Simulation summary

crystal; symmetry; system; functional; remark; E_f [eV per atom]; measured
NiCu; P-3m1; -; PBE; -; 0.03; -
ordered Cd₀.₅Hg₀.₅O; P3m1, trigonal; -; SevenNet-l3i5 (machine-learned potential); -; -0.59; -
Ag-Cu-In-Sn compound Ag₅CuInSn; Pmm2, orthorhombic; (1,1) superlattice; PW91; doubtful: it includes the strain energy of another functional's geometry; 0.00; -
cesium hexabromotungstate(IV) (Cs₂WBr₆); Fm3̄m, cubic; -; PBEsol; -; -1.22; formation enthalpy -1132 kJ/mol (single crystal, 298 K)